Simulation summary

Formula, Theory, Remark, Reaction energy for separately adsorbed reactants and products [eV]
the reaction (EtCp)* + O* → cyclo[C(CHCH3)CHCHCHCH]* + OH* on Ru(10-11), optB88-vdW//rev-vdW-DF2, not checked against measurements, -0.01